First-principles data

With HSE06 ΔSCF on r2SCAN+rVV10 geometries, we obtain for an I atom (in I2Si; bonded to Si, and to Ge of the surface; one of 2 alike) of reacted SiI4 (split into I2Si (on Ge) and 2 × I (on Ge)) on bare Ge(100), with buckled dimers (p(2×2)) (coverage 0.78 per nm²) (remark: not checked against measurements; other products may be lower) an I 3d5/2 binding energy shift relative to I bonded to Si in gas-phase SiI4 of -2.00 eV.

Calculations on an I atom (bonded to H, and to Ni of the surface) of intact adsorbed HI on clean NiSi(010) (Pnma setting, b the shortest axis) (at a coverage of 0.89/nm²) with RPBE ΔSCF on r2SCAN+rVV10 geometries (remark: not checked against measurements; the thin slab distorts; the surface is metastable, as it has a lower form; at best metastable, as a reacted form is lower) yield a ΔBE(I 3d5/2) vs. I bonded to H in HI(g) (adsorbate-free surface work function Φ added) of -2.20 eV.

Calculations on an I atom (bonded to H, and to Ru of the surface) of intact adsorbed HI on Ru(0001)-(2×2) with 0.25 ML of O in hcp sites (at a coverage of 0.99/nm²) with r2SCAN ΔSCF on r2SCAN+rVV10 geometries (remark: not checked against measurements; at best metastable, as a reacted form is lower) yield a ΔBE(I 3d5/2) vs. I bonded to H in HI(g) (adsorbate-free surface work function Φ added) of -1.59 eV, an I 3d5/2 BE shift, initial-state part (adsorbate-free surface WF added, reference: I bonded to H in gas-phase HI) of 1.66 eV and an I 3d5/2 BE shift due to final-state effects, referenced to I bound to H in HI vapor (WF of the adsorbate-free surface added to the BE) of -3.25 eV.

Calculations on an I atom (in I3Si; bonded to Si; one of 3 alike) of reacted SiI4 (split into I3Si (on O) and I (on Hf)) on non-crystalline HfO2 carrying 6.7 OH per nm² of surface (at a coverage of 0.84/nm²) with PBEsol ΔSCF on r2SCAN+rVV10 geometries (remark: not checked against measurements; one small patch, and a learned potential made the glass; other products may be lower) yield an I 3d5/2 binding energy shift relative to I bonded to Si in gas-phase SiI4 of -1.79 eV.

Calculations on an I atom (bonded to Si, and to Si of the surface) of intact adsorbed SiH2I2 on uncovered (100) face of Si0.5Ge0.5, reconstructed into asymmetric dimers with primitive (2×2) periodicity (at a coverage of 0.82/nm²) with HSE06 ΔSCF on r2SCAN+rVV10 geometries (remark: not checked against measurements; one random arrangement of the alloy; at best metastable, as a reacted form is lower) yield an I 3d5/2 binding energy shift relative to I bonded to Si in gas-phase SiH2I2 of -0.77 eV.

With HSE06 ΔSCF on r2SCAN+rVV10 geometries, we obtain for an I atom (bonded to Ti) of intact adsorbed TiI4 on bare alpha-Al2O3 (0001) (at a coverage of 0.73/nm²) (remark: not checked against measurements; partly dissociated, with a bond stretched by over 18%; at best metastable, as a reacted form is lower; less sure, as electrons probably drifted into a level that the hole pulls down) a core-level I 3d5/2 binding-energy shift (relative to I bonded to Ti in gaseous titanium tetraiodide) of -2.13 eV.

Calculations on an I atom (in H2ISi; bonded to Si) of reacted SiH2I2 (split into FH2ISi (with F from the slab, with no bond to the surface) and I (on Zn)) on fluorinated wurtzite ZnO(10-10) with 11.9 F per nm² (at a coverage of 0.75/nm²) with r2SCAN ΔSCF on r2SCAN+rVV10 geometries (remark: not checked against measurements; the surface is metastable, as it has a lower form; other products may be lower) yield an I 3d5/2 binding energy shift relative to I bonded to Si in gas-phase SiH2I2 of -0.33 eV, an I 3d5/2 CLS in the initial-state approximation, relative to I bonded to Si in isolated SiH2I2 molecules of 0.35 eV and an electronic relaxation part of the iodine 3d5/2 XPS shift, referenced to I attached to Si in SiH2I2 vapour of -0.68 eV.

Calculations on an I atom (bonded to Ti of the surface) of reacted HI (split into I (on Ti) and H (on Ti)) on bare (100) face of TiN (at a coverage of 0.86/nm²) with PBEsol ΔSCF on r2SCAN+rVV10 geometries (remark: not checked against measurements; other products may be lower) yield a ΔBE(I 3d5/2) vs. I bonded to H in HI(g) (adsorbate-free surface work function Φ added) of -5.68 eV.

Calculations on an I atom (in I3Ti; bonded to Ti) of reacted TiI4 (split into I3Ti (on Co and Si) and I (on Co and Si)) on bare CoSi2(111), ending in a Si-Co-Si trilayer (coverage 0.91 per nm²) with RPBE ΔSCF on r2SCAN+rVV10 geometries (remark: not checked against measurements; other products may be lower) yield a core-level I 3d5/2 binding-energy shift (relative to I bonded to Ti in gaseous titanium tetraiodide, after adding the adsorbate-free surface's work function) of -2.27 eV.

Calculations on an I atom (in I3Ti; bonded to Ti, and to 2 Zr of the surface) of reacted TiI4 (split into I3Ti (on O and Zr) and I (on Zr)) on bare, unpassivated (-111) surface of the monoclinic polymorph of ZrO2 (at a coverage of 0.75/nm²) with r2SCAN ΔSCF on r2SCAN+rVV10 geometries (remark: not checked against measurements; other products may be lower) yield a core-level I 3d5/2 binding-energy shift (relative to I bonded to Ti in gaseous titanium tetraiodide) of -1.62 eV, an initial-state part of the I 3d5/2 shift (relative to I bonded to Ti in gaseous titanium tetraiodide) of -0.55 eV and a final-state (screening) part of the I 3d5/2 shift (relative to I bonded to Ti in gaseous titanium tetraiodide) of -1.07 eV.